DFT results

Cs$_{2}$BeCrS$_{4}$ [Fddd, #70]
functional: r2SCAN+rVV10 shifted to the HSE06 gap
RI (long-wavelength limit): 2.08
ε$_{∞}$: 4.33
refractive index at 589 nm: 2.24
optical anisotropy Δn in the long-wavelength limit: 0.195
optical anisotropy Δn (589 nm): 0.262
direct-transition absorption onset at α = 1 × 10⁴ cm⁻¹: 2.50 eV

MgPdRh$_{2}$O$_{6}$ [Cmmm, #65]
functional: r2SCAN meta-GGA
Pd-4d N(E$_{F}$) per eV per Pd atom: 0.47
Rh-4d N(E$_{F}$) per eV per Rh atom: 0.97
O-2p N(E$_{F}$) per eV per O atom: 0.24